DFT results

Crystal & Case & Theory & Remark & Result \\
\hline
bilayer of MoSiGeN4 (N-Ge-N-Mo-N-Si-N from the bottom) on WSi2N4 in AbBcBbA BaAcAaB stacking & stacking listed bottom to top, anions in uppercase, layers strained to a common in-plane lattice constant & optB86b-vdW & not checked against measurements & distance from the top atomic plane of the lower layer to the bottom atomic plane of the upper layer 2.845 Å; electrostatic potential offset between vacuum plateaus (top minus bottom) 629.0 mV; frequency of the shearing vibration between rigid layers 20.7 cm^-1; rigid-layer breathing mode frequency 30.2 cm^-1 \\
a bilayer of α-In2Se3-type Ga2Te3 (fourfold side up) on α-In2Se3-type Ga2Te3 (fourfold side down) in AbBcA BcAaB stacking & sites lettered from the bottom, anions in capitals & optB86b-vdW & not checked against measurements; rough, as the gap is nearly or fully closed; a layer's own planes slip at some shifts, so it may keep its form only by symmetry; sensitive to the choice of valence shells & distance from the top atomic plane of the lower layer to the bottom atomic plane of the upper layer 3.009 Å \\